First-principles data

Within ωB97M-V/SMD//B3LYP-D4, the aqueous cleavage of the Ti-N bond of Ti(OH)3-NHTi(OH)3 (a cluster model of the oxidised surface of a nitride of Ti) by HO2⁻ (keeping its O-O bond) (3 further explicit waters, etchant at 1 mol/L, a path on which the metal first binds the new group) (remark: this method missed its lab check; the change with temperature is unreliable; the metal has fewer neighbors than in many solids, so may react far more easily than its film; the metal may hold too few waters; ωB97M-V's barriers on metals are below measured ones; forms with a further bridge, which can be much lower, were left out) is found to have a Gibbs energy of activation at 80 °C taken as the largest increase from the reactants or any preceding minimum of 24.0 kJ mol⁻¹ and a log10 of the reaction rate per bond in 1/s from the Eyring equation at 80 °C with 1 M etchant of 9.3.